| Compound | Space group | Case | Functional | Remark | Result |
|---|---|---|---|---|---|
| tetragonal Cd5Se4Te | No. 82 | neutral tellurium self-interstitial, 30-atom cell, from the pure elements | r2SCAN+D3(BJ) | - | formation energy 1.98 eV |
| monoclinic AlGa4N3P2(100) surface | No. 5 | 7.7 Å film | PET-OMat-S (machine-learned potential) | doubtful: the cells may differ in a second way, such as a distortion that only some of them made, so their differences needn't come from the stated change | surface energy per unit area 1.55 J m⁻² |
| tetragonal Mn2Au10AlIn intermetallic | No. 139 | - | PBEsol | - | density ρ 14.73 g/cm3; c 15.32 Å; average bond length from In to its 8 closest atoms 2.749 Å; average bond length from Al to its 8 closest atoms 2.687 Å |
| trigonal AgZnGa intermetallic | No. 156 | (11-20) slab, 5.8 Å film | HSE06 | doubtful | density of electronic states g(E) within roughly 0.2 eV on either side of the Fermi level 0.312 states/eV per atom |
| orthorhombic Cu2GeS2Se(010) surface | No. 44 | 22.4 Å film | r2SCAN | - | surface energy per unit area 0.41 J m⁻² |
| trigonal Mo2Nb2S7Se | No. 156 | neutral sulfur vacancy (site 6 of 7), 36-atom cell, from the pure elements | rev-vdW-DF2 | - | formation energy 3.44 eV |
| tetragonal magnesium lanthanum nickel germanide MgLa2Ni4Ge3 | No. 115 | neutral lanthanum vacancy, 30-atom cell, from the pure elements | SevenNet-0 (machine-learned potential) | - | formation energy 3.38 eV |
| monoclinic magnesium gold germanide Mg3Au2Ge4 | No. 12 | - | r2SCAN | doubtful | density of electronic states g(E) within roughly 0.4 eV on either side of the Fermi level 0.289 states/eV per atom |